DFT results

Task: estimate the r2SCAN+rVV10 result for NaCl-type Al<sub>0.75</sub>Sc<sub>0.25</sub>N with calcium substituting for 12.5% of the cations and charge-balancing vacancies at 4.17% of the nitrogen positions (fully relaxed Al<sub>30</sub>Sc<sub>12</sub>Ca<sub>6</sub>N<sub>46</sub> supercell, one special quasi-random structure).
Answer: average Bader charge of Al 2.51 e, average Bader charge of Sc 1.88 e, average Bader charge of Ca 1.37 e and average Bader charge of N -2.30 e

Q: What does rev-vdW-DF2 give for adsorbed CH<sub>3</sub>N(C)CH on Ru(0001) (remark: this method missed its lab check)?
A: The formation energy referenced to gas-phase CH<sub>4</sub>, NH<sub>3</sub> and H<sub>2</sub> is 3.05 eV.

Task: estimate the RPBE on rescaled r2SCAN geometries result for the Ag-N pair (Ag on Cu's site and interstitial N) in Cu (space group Fm-3m) (108-site supercell, 2.20 Å apart, sharing 4 host neighbours, N beside 5 Cu) (remark: not checked against measurements).
Answer: binding energy (positive for attraction) -0.361 eV

Q: What does transition-state theory on RPBE//r2SCAN+rVV10 give for the etch step (*O)SiF3 + H2O(g) → *OH + SiF3(OH)(g) (H2O breaking the last Si-O back bond; once the site has reacted with 1 HF) on α-quartz SiO<sub>2</sub>(0001) with 9.7 OH per nm², all in geminal Si(OH)2 pairs (1.44 nm^2 surface supercell) (remark: r2SCAN+rVV10 missed its lab check on barriers)?
A: The log10 of the rate per vacant site in s⁻¹ for barrier crossing from the gas phase, 1 Torr and 25 °C is -24.9, the log10 of the rate per vacant site in s⁻¹ for barrier crossing from the gas phase, 1 Torr and 250 °C is -13.8 and the log10 of the rate per vacant site in s⁻¹ for barrier crossing from the gas phase, 1 Torr and 600 °C is -7.8.

Q: What does harmonic transition-state theory on rev-vdW-DF2 give for the reaction Rh(acac)2* → Rh(acac)* + acac* on Al/Rh-terminated RhAl(110) (acac: acetylacetonate) (remark: this method missed its lab check on barriers; the barrier may be far too high, as the path may not begin at the reactant's lowest pose)?
A: The log10(k<sub>f</sub>/s⁻¹) at 200 °C is 3.6, the log10(k<sub>f</sub>/s⁻¹) at 300 °C is 5.7, the log10(k<sub>f</sub>/s⁻¹) at 400 °C is 7.1 and the log10 of the reverse rate coefficient in s⁻¹ per surface site at 300 °C, for unit coverages of the reacting species is 0.8.

Q: What does ωB97M-V without VV10//ωB97X-D3(BJ) give for gaseous FeCpCl(CO)2 (name: dicarbonylchloro(cyclopentadienyl)iron) (remark: not checked against measurements)?
A: The orientationally averaged static electronic polarizability is 17.7 Å3.

Task: estimate the r2SCAN+rVV10//rev-vdW-DF2 result for the reaction Mo((CH3)3CN)(N(CH3)2)2* → Mo((CH3)3CN)(N(CH3)2)* + N(CH3)2* on Mo(111) (remark: this method puts whole depositions too far uphill).
Answer: reaction energy with each species adsorbed separately -0.89 eV

Task: estimate the PBE0-D3(BJ)//ωB97X-D3(BJ) result for the gas-phase dissociative ionization e⁻ + GeH(NMe2)2 → Ge(NMe2)2 + H⁺ + 2 e⁻ (remark: not checked against measurements).
Answer: thermochemical threshold E<sub>th</sub>(0 K) 14.98 eV

Task: estimate the r2SCAN ΔSCF result for an In atom (with a share of the trapped electrons; neighbours O at 2.09, 2.20 and 2.33 Å; nearest metal In at 3.11 Å; 2.05 Å from the defect) at an O vacancy holding one H (charge -1; as H on metal; the missing O was bonded to 3 In; nearest metals In at 2.0 Å, In at 2.0 Å, In at 2.2 Å, In at 3.3 Å and In at 3.8 Å) in amorphous ternary oxide containing indium and zinc in a mole ratio of 2 to 1 (remark: not checked against measurements; a learned potential made the glass; the structure isn't a minimum in HSE06; it may ionize in a larger cell; metals trap two of the electrons, and in HSE06 such forms are almost never as stable as charge +1; includes a lasting rearrangement of the glass; without the cell's charged background, about 0.2 eV higher per unit of positive charge).
Answer: In 3d chemical shift in binding energy, referenced to the average of all In sites in the defect-free film -0.40 eV

Task: estimate the a mean-field microkinetic model on optB88-vdW//rev-vdW-DF2 (worse than guessing on published processes) result for thermal ALD of Mo3Si on Si-terminated Mo3Si(110) from MoO2Cl2, then SiH3CH3 (doses: 10 Pa for 2 s then 100 Pa for 10 s, with 5 s purges) (remark: this model missed its lab check; some by-products' volatility is assumed; saturation is unsure, as dense layers rebuild the surface; no growth of Mo3Si, with solid C favoured; that may be false, as this functional puts deposition too far uphill; not yet steady).
Answer: net Mo deposition per ALD cycle at 100 °C 0.013 atoms/nm², net Si deposition per ALD cycle at 100 °C 0.00 atoms/nm², net Mo deposition per ALD cycle at 200 °C 0.00 atoms/nm² and net Si deposition per ALD cycle at 200 °C 0.065 atoms/nm²

Q: What does DD-PBE0 on HSE06 geometries give for an aluminum dopant on a lanthanum site (Al<sub>La</sub>) in hexagonal lanthanum sesquioxide (charge +1, spin 1/2, about Cs symmetry, nucleus: La with 7 O at 2.35 to 2.77 Å, 4.98 Å from the atom with the most spin, mean of 2 alike) (remark: the isotropic part lacks core polarization)?
A: The isotropic part of the ¹³⁹La hyperfine tensor is 1.93 MHz and the ¹³⁹La dipolar hyperfine term A<sub>dip</sub> (A∥ = A<sub>iso</sub> + 2A_dip) is 0.64 MHz.

Task: estimate the DD-r2SCAN result for a silicon dopant on a zirconium site (Si<sub>Zr</sub>) in monoclinic zirconium(IV) oxide (space group P2<sub>1</sub>/c) (spin-polarized, total moment 1 μB at charge state +1 and 0 μB at charge state 0, not the lowest-energy structure but a metastable one at charge state 0) (remark: it has rearranged away from the named sites; such values missed their lab check).
Answer: emission linewidth at 0 K for electron capture by the +1 charge state 0.61 eV